Calculated properties

[r2SCAN meta-GGA] YMg₈Ag₄ in I4/mmm: mean Bader charge on yttrium atoms = 1.41 e, mean Bader charge on magnesium atoms = 1.16 e, mean Bader charge on silver atoms = -2.67 e
[r2SCAN+rVV10] Cs3SbSe3 in P213: mean Bader charge on cesium atoms = 0.78 e, mean Bader charge on antimony atoms = 0.78 e, mean Bader charge on selenium atoms = -1.04 e